Computed values

Q: What does LDA on r²SCAN+rVV10 geometries give for a substrate-free HfO2 film 6 cation layers thick, cut parallel to the (-111) plane of the monoclinic P21/c crystal (bare, doped with 1 Al for Hf and 1 F for O per 44 Å² cell, dopants in the middle layers) (remark: not checked against measurements)?
A: The solution energy (taking up corundum and HF and giving off monoclinic HfO2 and H2O) is 0.433 eV per Al and the magnitude of the dopant-induced change in the vacuum potential step across the slab is 0.06 eV.